a shorted capacitor of polar (Pca21) ZrO2 (001) between Ti-ended TiN(111) electrodes, 8 cation planes thick, rock-salt TiN strained to fit the film, abrupt single-domain model, polarization counted from cubic fluorite, with 1/2 H added for each outermost cation at its top interface, polarized away from the top interface, planes counted from the interface that the polarization points away from | r²SCAN+rVV10 (remark: not checked against measurements) | plane-resolved DOS at E = E_F in cation plane no. 1 0.24 per eV per cation | plane-resolved DOS at E = E_F in cation plane no. 2 0.028 per eV per cation | plane-resolved DOS at E = E_F in cation plane no. 3 0.0040 per eV per cation | plane-resolved DOS at E = E_F in cation plane no. 4 0.0023 per eV per cation | plane-resolved DOS at E = E_F in cation plane no. 5 0.0074 per eV per cation | plane-resolved DOS at E = E_F in cation plane no. 6 0.071 per eV per cation
reaction Al(C2H5)3* → Al(C2H5)2* + C2H5* on Al-terminated RuAl(100) precovered with 2.5 (EtCp) per nm², slab area 1.61 × 10⁻¹⁴ cm² per cell | optB88-vdW//rev-vdW-DF2 (remark: the same calculation in rev-vdW-DF2 missed its lab check on clean surfaces' barriers; the barrier may be far too high, as the path may not begin at the reactant's lowest pose; the layer rearranges into a higher form than its reference, and a lower one may exist; the search may have missed a lower arrangement of the layer; no saddle, and the path may rise further) | barrier along the proposed path, relative to the adsorbed reactant 0.94 eV
V_O in a-In-Y-O (In:Y = 5:1), mean of 5 O sites each with 4 In nearest neighbours, E_F = E_CBM, ½O2 reference | HSE06 (remark: a learned potential made the glass; not checked against measurements; some of its traps are shallow in r2SCAN, and may ionise in a larger cell; at some sites another trap is over 1 eV lower) | formation energy in charge state 0 3.29 eV
ferroelectric orthorhombic hafnium(IV) oxide, fluorine–yttrium complex (FO–YHf), charge +1, spin 1/2, on the O site with 3 Hf at a mean 2.10 Å, about C1 symmetry, nucleus: O with 3 Hf at 2.04 to 2.28 Å, 2.39 Å from the atom with the most spin | DD-PBE0 on HSE06 geometries (remark: the electron may be partly the host's own) | Fermi contact hyperfine coupling a_iso of ¹⁷O -32.1 MHz | uniaxial hyperfine constant b of the oxygen-17 nucleus (A∥ = a + 2b) -42.5 MHz | ¹⁷O quadrupolar coupling constant C_Q -4.21 MHz | net spin within the atom's Voronoi cell 0.259 electrons
Si0.5Ge0.5(100), with OH on each dimer's Si and H on its Ge, on alternate sides of the row, F atom (in C4F6; bonded to C; F-C 1.39 Å; one of 3 alike) of reacted hexafluorobutadiene (inserted into a surface Ge-Si bond), coverage 0.82 per nm² | PBEsol ΔSCF on r²SCAN+rVV10 geometries (remark: not checked against measurements; one random arrangement of the alloy; other products may be lower) | ΔBE F 1s vs. gaseous C4F6 reference averaged over 6 F atoms bonded to C -3.20 eV
α-cristobalite SiO2(101) with 4.9 single silanols per nm², S atom (in CoHS; bonded to H and Co; accepting an H bond from O) of the adsorbed product of the step O-Co(C5H5)* + H2S → O-Co(SH)* + CpH (earlier: CoCp2 binds at O-H and loses Cp as CpH), coverage 0.61 per nm² | r²SCAN on r²SCAN+rVV10 geometries (remark: the product may have lower forms) | S Bader charge (ground state) -0.41 e | final-state Bader charge of S, including the core-hole charge -0.25 e | extra electrons in the adsorbate's Bader volumes with the core hole relative to the ground state (overestimate of charge transfer) 0.27
non-crystalline In-Ga oxide of metal composition In:Ga = 1:2, O atom (bonded to 1 In and 3 Ga; 3.09 Å from the defect) at an O vacancy (charge +2; the missing O was bonded to 2 In and 1 Ga; nearest metals Ga at 2.0 Å, In at 2.1 Å, In at 2.5 Å, In at 3.0 Å and In at 3.2 Å) | r²SCAN (remark: such values missed their lab check; a learned potential made the glass) | ¹⁷O NMR quadrupolar coupling parameter C_Q -3.30 MHz | η_Q 0.60
non-crystalline Ga-Zn oxide of metal composition Ga:Zn = 2:1, Zn atom (bonded to 4 O; 3.51 Å from the defect) at an O vacancy (charge +2; the missing O was bonded to 2 Ga and 1 Zn; nearest metals Ga at 2.3 Å, Zn at 2.3 Å, Ga at 2.4 Å, Ga at 3.1 Å and Ga at 3.4 Å) | r²SCAN (remark: not checked against measurements; a learned potential made the glass; without the cell's charged background, about 0.2 eV higher per unit of positive charge; with the core hole its sign may differ) | Zn 1s binding energy shift in the initial-state approximation, relative to the Zn mean in the pristine film 0.08 eV | initial-state chemical shift of the Zn 1s XPS binding energy from the same atom's defect-free value 0.12 eV
Cl atom on Ni-terminated δ-Ni2Si(100) with axes b < a < c and a CO precoverage of 5.7 nm⁻², slab area 1.05 × 10⁻¹⁴ cm² per cell | rev-vdW-DF2 | net Bader charge of the adsorbate -0.60 e | work function change upon adsorption, ΔΦ 0.03 eV | wavenumber of the stiffest harmonic adsorbate mode 238 cm⁻¹
amorphous In-Ga-Zn oxide (In:Ga:Zn = 3:2:1), O atom (bonded to 3 In and 1 Ga at 1.86 to 2.54 Å), defect-free, quenched sample 8 | LAK on r²SCAN geometries (remark: such values missed their lab check; a learned potential made the glass) | ¹⁷O NMR quadrupolar coupling parameter C_Q -2.88 MHz
amorphous In-Ga-Zn oxide (In:Ga:Zn = 3:1:1), In atom (bonded to 6 O at 2.08 to 2.31 Å), defect-free, quenched sample 8 | r²SCAN with semicore states (remark: such values missed their lab check, which had only other elements; a learned potential made the glass) | C_Q(¹¹⁵In) -205 MHz
a free-standing (111) film of 6 cation layers cut from monoclinic (P21/c) Hf0.5Zr0.5O2, Hf and Zr in alternate planes, bare, doped with 2 Gd for Hf and 1 O vacancy per 49 Å² cell, dopants in the middle layers | one-shot HSE06 on r²SCAN+rVV10 orbitals and geometries (remark: not checked against measurements; the k-mesh can miss a band edge; 4f levels left out) | ionization energy of the surface with the higher vacuum level 7.87 eV | ionization potential (IP) at the face with the lower vacuum level 7.64 eV | electron affinity (EA) at the higher-vacuum-level face 2.67 eV | E_vac − E_CBM on the side where the vacuum level is lower 2.44 eV | theoretical electronic band gap (counting any surface states) 5.2 eV
decomposition of AlI3* to AlI2* + I* over Al/Ir-terminated IrAl(110) in the presence of coadsorbed PF3 (2.9 nm⁻²), slab area 1.02 × 10⁻¹⁴ cm² per cell | harmonic transition-state theory on optB88-vdW//rev-vdW-DF2 (remark: the same calculation in rev-vdW-DF2 missed its lab check on clean surfaces' barriers; the saddle has no imaginary mode on a rigid slab; the layer rearranges into a higher form than its reference, and a lower one may exist; may be too fast, as any rise to the separated fragments isn't counted) | log10 γ (reaction probability per gas-phase collision with the surface, no blocking by the layer, 300 °C) 0.0
bixbyite In2O3(111) with a bridging hydroxyl coverage of 3.4 OH/nm², reaction OH* + tBuOH → OtBu* + H2O (surface group's replacement), slab model with a 1.78 nm² lateral cell | ωB97M-V//r²SCAN+rVV10 (remark: not checked against measurements; the barrier may be largely the molecule's release from another site; the product isn't quite the equation's) | E_a (relative to the adsorbed state) 0.37 eV | energy of the transition state above the separated reactants -0.96 eV | backward barrier from the adsorbed products 0.01 eV | overall barrier height, largest energy difference between any state and a later, higher one, counting desorption 0.95 eV
amorphous In-Ga-Zn oxide (In:Ga:Zn = 10:1:1), In atom (with a share of the trapped electrons; neighbours O at 2.15, 2.16 and 2.24 Å; nearest metal In at 2.85 Å; 2.09 Å from the defect) at an O vacancy holding one H (charge -1; as H on metal; the missing O was bonded to 3 In and 1 Zn; nearest metals In at 2.1 Å, In at 2.1 Å, Zn at 2.2 Å, In at 2.6 Å and Zn at 3.7 Å) | r²SCAN (remark: not checked against measurements; a learned potential made the glass; it may ionize in a larger cell; metals trap two of the electrons, and in HSE06 such forms are almost never as stable as charge +1; without the cell's charged background, about 0.2 eV higher per unit of positive charge; with the core hole its sign may differ) | In 1s binding energy shift in the initial-state approximation, relative to the In mean in the pristine film 0.47 eV | initial-state chemical shift of the In 1s XPS binding energy from the same atom's defect-free value -0.18 eV
MgO (100) surface, no adsorbates, reaction MgCl2(CH3CN)2* + 2 H* (on O) → Mg vacancy holding 2 H + MgCl2(CH3CN)2(g) at a top Mg atom (originally bonded to 5 O), periodic surface cell, 1.41 nm² in area | r²SCAN+rVV10 (remark: not checked against measurements; a state may be metastable) | E_des of the etch product 2.59 eV
elemental rhodium (Rh) [No. 225], Ta randomly substituted for Rh, c = 2.9/100 per lattice site | r²SCAN on PBEsol geometries | approximate percentage of the projected density of states at E_F on Rh atoms 99 % | approximate percentage of the projected density of states at E_F on Ta atoms 1 %
(0001) facet of LaF3, ligand transfer F* + Ga(NMe2)3 → NMe2* + GaF(NMe2)2, which hands NMe2 to a top La atom (originally bonded to 9 F), periodic surface cell, 1.33 nm² in area | transition-state theory on r²SCAN+rVV10 (remark: this method missed its lab check on barriers; a higher saddle may lie on the way; a lower path may exist; the products lie above the transition state) | log10 of the rate constant (s⁻¹) from the adsorbed state at 150 °C -5.9 | log10 of the rate constant (s⁻¹) from the adsorbed state at 250 °C -2.3 | log10 of the rate constant (s⁻¹) from the adsorbed state at 350 °C 0.2
SiMe3(NMe2) adsorbed on InP(100)-(2×2), ending in P dimers with one H each, adsorbed as the whole molecule, 0.72 per square nanometre | r²SCAN+rVV10 (remark: not checked against measurements) | E_ad (negative values indicate attraction to the surface) -0.68 eV
aluminium nitride (AlN), titanium atom occupying an aluminum lattice site (TiAl), charge 0, spin 1/2, about Cs symmetry, nucleus: Al with 4 N at 1.88 to 1.90 Å, 3.03 Å from the atom with the most spin, mean of 2 alike | DD-PBE0 on HSE06 geometries (remark: the isotropic part lacks core polarization) | ²⁷Al Fermi contact coupling A_iso 16.6 MHz | axial part b of the aluminum-27 hyperfine interaction (A∥ = A_iso + 2b) 0.82 MHz
vacuum-separated Hf0.5Zr0.5O2 (101) slab containing 6 cation planes and constructed from the tetragonal structure (space group P42/nmc), indexed on a 3.6 × 3.6 × 5.2 Å cell, Hf and Zr in alternate planes, with 2 H2O taken up on each face, doped with 1 Si for Hf per 45 Å² cell, dopants in the middle layers | r²SCAN on r²SCAN+rVV10 geometries (remark: not checked against measurements) | Si solution energy E_sol (α-cristobalite as source, monoclinic HfO2 as by-product) 0.985 eV per Si
β-Si3N4(0001) slab terminated by 6.0 NH2 and 6.0 NH per square nanometer of surface, C atom (in C5H5Ni; bonded to H, 2 C and Ni; one of 2 alike) of the adsorbed product of the step N-H* + NiCp2 → N-Ni(C5H5)* + CpH, surface coverage 0.67 nm⁻² | PBEsol ΔSCF on r²SCAN+rVV10 geometries (remark: not checked against measurements; the product may have lower forms) | C 1s CLS relative to C coordinated to 4 H in an isolated CH4 molecule -3.28 eV
MgZnO2 (Pmc21) with 12.5% of the Zn sites occupied by Sn (2.6×10²¹ cm⁻³), ordered alloy, neutral dopants in a periodic supercell, undoped r2SCAN lattice parameters, without SOC | LAK on r²SCAN geometries (remark: not checked against measurements; the host is distorted throughout the cell) | theoretical centroid of the second-lowest in-gap impurity band, measured from the valence band maximum 1.60 eV | theoretical lowest energy of the second-lowest impurity band in the forbidden gap, measured from the valence-band maximum 1.16 eV | theoretical top of the second-lowest impurity band in the gap above the valence band edge 1.77 eV | filling of the second-lowest dopant-induced band in the gap 100 % | percentage of the second-lowest gap impurity band residing on the Sn atom 28 % | weight on atoms neighboring Sn of the second-lowest impurity band in the band gap 50 %
anatase TiO2 [I41/amd], Al on Ti's site next to F on O's site, charge +1, spin 1/2, about C1 symmetry, nucleus: O with 3 Ti at 1.91 to 2.00 Å, 2.71 Å from the atom with the most spin | r²SCAN on HSE06 geometries (remark: a lower, rearranged state exists; in a test radical the isotropic part was over 25% off the all-electron value) | Fermi contact hyperfine coupling a_iso of ¹⁷O -11.5 MHz | uniaxial hyperfine constant b of the oxygen-17 nucleus (A∥ = a + 2b) -8.79 MHz